Calculated properties

compound & system & functional & remark & initial-state Zn 1s binding-energy shift (relative to its element's mean in the defect-free film) [eV] & initial-state Zn 1s binding-energy shift (relative to the same atom without the defect) [eV] \\
\hline
amorphous In-Ga-Zn oxide (In:Ga:Zn = 1:1:2) & Zn atom (bonded to 4 O; 2.83 Å from the defect) at an O vacancy with one H 2.1 Å away (charge -1; as H on metal; the missing O was bonded to 1 Ga and 3 Zn; the metals nearest to the vacant site are Ga at 1.5 Å, Zn at 1.7 Å, Zn at 1.8 Å, Zn at 2.0 Å and Zn at 3.3 Å) & DFT-r2SCAN & not checked against measurements; a learned potential made the glass; it may ionize in a larger cell; metals trap two of the electrons, and in HSE06 such forms are almost never as stable as charge +1; without the cell's charged background, about 0.2 eV higher per unit of positive charge; with the core hole its sign may differ & -0.18 & -0.06 \\
amorphous In-Ga-Zn oxide (In:Ga:Zn = 1:3:6) & Zn atom (bonded to 4 O; 3.62 Å from the defect) at an O vacancy (charge +2; the missing O was bonded to 1 Ga and 3 Zn; nearest metals Zn at 2.0 Å, Zn at 2.5 Å, Zn at 2.8 Å, Zn at 2.8 Å and Ga at 3.0 Å) & DFT-r2SCAN & not checked against measurements; a learned potential made the glass; includes a lasting rearrangement of the glass; without the cell's charged background, about 0.2 eV higher per unit of positive charge; with the core hole its sign may differ & 0.15 & 0.09 \\
amorphous In-Zn oxide (In:Zn = 1:1) & Zn atom (bonded to 4 O; 3.83 Å from the defect) at interstitial H (charge +1; as a hydroxyl; nearest metals In at 2.6 Å, In at 2.7 Å, In at 2.8 Å, Zn at 3.0 Å and In at 3.1 Å) & DFT-r2SCAN & not checked against measurements; a learned potential made the glass; without the cell's charged background, about 0.2 eV higher per unit of positive charge; with the core hole its sign may differ & 0.20 & 0.14 \\
gallium zinc oxide (amorphous, 1 Ga per 1 Zn) & Zn atom (bonded to 4 O; 3.32 Å from the defect) at interstitial H (charge -1; as H on metal; nearest metals Ga at 1.6 Å, Zn at 2.1 Å, Ga at 2.9 Å, Zn at 3.0 Å and Zn at 3.3 Å) & DFT-r2SCAN & not checked against measurements; a learned potential made the glass; usually not the lowest form at this charge; without the cell's charged background, about 0.2 eV higher per unit of positive charge; with the core hole its sign may differ & -0.15 & -0.10 \\
amorphous multicomponent oxide with In, Ga and Zn cations in a mole ratio of 1:4:1 & Zn atom (bonded to 4 O; 2.36 Å from the defect) at interstitial H (charge -1; as a hydroxyl; nearest metals Zn at 2.4 Å, Ga at 2.4 Å, Ga at 2.4 Å, Ga at 2.5 Å and Ga at 2.7 Å) & DFT-r2SCAN & not checked against measurements; a learned potential made the glass; metals trap two of the electrons, and in HSE06 such forms are almost never as stable as charge +1; includes a lasting rearrangement of the glass; without the cell's charged background, about 0.2 eV higher per unit of positive charge; with the core hole its sign may differ & 0.16 & -0.54 \\
gallium zinc oxide (amorphous, 1 Ga per 2 Zn) & Zn atom (with a share of the trapped electrons; neighbours O at 1.93, 1.95 and 2.47 Å; nearest metal Zn at 2.51 Å; 1.41 Å from the defect) at an O vacancy (charge 0; the missing O was bonded to 1 Ga and 3 Zn; nearest metals Zn at 1.4 Å, Zn at 1.8 Å, Zn at 1.8 Å, Ga at 3.2 Å and Zn at 3.2 Å) & DFT-r2SCAN & not checked against measurements; a learned potential made the glass; includes a lasting rearrangement of the glass; with the core hole its sign may differ & 0.63 & 1.15 \\
amorphous multicomponent oxide with In, Ga and Zn cations in a mole ratio of 5:1:6 & Zn atom (bonded to 4 O; 3.51 Å from the defect) at interstitial H (charge -1; as H on metal; nearest metals Zn at 1.7 Å, Zn at 1.9 Å, In at 2.3 Å, Zn at 2.5 Å and Zn at 3.1 Å) & DFT-r2SCAN & not checked against measurements; a learned potential made the glass; usually not the lowest form at this charge; includes a lasting rearrangement of the glass; without the cell's charged background, about 0.2 eV higher per unit of positive charge; with the core hole its sign may differ & -0.50 & -0.13 \\
gallium zinc oxide (amorphous, 1 Ga per 5 Zn) & Zn atom (bonded to 4 O; 3.38 Å from the defect) at an O vacancy (charge +2; the missing O was bonded to 2 Ga and 1 Zn; nearest metals Ga at 2.1 Å, Zn at 2.6 Å, Zn at 3.0 Å, Ga at 3.3 Å and Zn at 3.4 Å) & DFT-r2SCAN & not checked against measurements; a learned potential made the glass; without the cell's charged background, about 0.2 eV higher per unit of positive charge; with the core hole its sign may differ & 0.18 & 0.03 \\
gallium zinc oxide (amorphous, 2 Ga per 1 Zn) & Zn atom (bonded to 4 O; 3.84 Å from the defect) at an O vacancy holding one H (charge +1; as H on metal; the missing O was bonded to 2 Ga and 1 Zn; nearest metals Ga at 1.8 Å, Zn at 2.1 Å, Ga at 2.7 Å, Ga at 3.6 Å and Ga at 3.6 Å) & DFT-r2SCAN & not checked against measurements; a learned potential made the glass; without the cell's charged background, about 0.2 eV higher per unit of positive charge; with the core hole its sign may differ & -0.01 & -0.06 \\
amorphous multicomponent oxide with In, Ga and Zn cations in a mole ratio of 3:1:1 & Zn atom (bonded to 4 O; 2.81 Å from the defect) at interstitial H (charge +1; as a hydroxyl; nearest metals Ga at 2.4 Å, In at 2.6 Å, In at 2.7 Å, Zn at 2.8 Å and In at 3.0 Å) & DFT-r2SCAN & not checked against measurements; a learned potential made the glass; without the cell's charged background, about 0.2 eV higher per unit of positive charge; with the core hole its sign may differ & -0.31 & 0.17 \\
amorphous In-Zn oxide (In:Zn = 1:2) & Zn atom (bonded to 4 O; 3.60 Å from the defect) at interstitial H (charge -1; as H on metal; nearest metals Zn at 1.8 Å, In at 2.0 Å, In at 2.1 Å, Zn at 2.9 Å and Zn at 2.9 Å) & DFT-r2SCAN & not checked against measurements; a learned potential made the glass; usually not the lowest form at this charge; includes a lasting rearrangement of the glass; without the cell's charged background, about 0.2 eV higher per unit of positive charge; with the core hole its sign may differ & -0.02 & 0.02 \\
indium zinc oxide (amorphous, 1 In per 3 Zn) & Zn atom (bonded to 4 O; 3.07 Å from the defect) at an O vacancy holding one H (charge -1; as H on metal; the missing O was bonded to 1 In and 3 Zn; nearest metals Zn at 1.9 Å, Zn at 2.0 Å, Zn at 2.1 Å, In at 2.2 Å and Zn at 3.1 Å) & DFT-r2SCAN & not checked against measurements; a learned potential made the glass; it may ionize in a larger cell; metals trap two of the electrons, and in HSE06 such forms are almost never as stable as charge +1; without the cell's charged background, about 0.2 eV higher per unit of positive charge; with the core hole its sign may differ & -0.18 & 0.17 \\